Computed values

We ran DFT-LDA on the Ge<sub>S</sub> defect in zinc-blende CdS [F-43m, cubic] (site fraction 1/16) and found that its total magnetization of the cell is 1.996 μB and its maximum spin magnetic moment on a single atom is 0.436 μB.